With LAK on r2SCAN geometries, we obtain for an In atom (bonded to 5 O; 3.87 Å from the defect) at interstitial H (charge +1; as a hydroxyl; nearest metals In at 2.6 Å, Zn at 2.7 Å, Zn at 2.7 Å, Zn at 2.7 Å and Ga at 3.3 Å) in amorphous InGaZnO4 of low density (5.24 g/cm³) (remark: such values missed their lab check, which had only other elements; a learned potential made the glass) a ¹¹⁵In quadrupolar coupling constant C_Q of -232 MHz.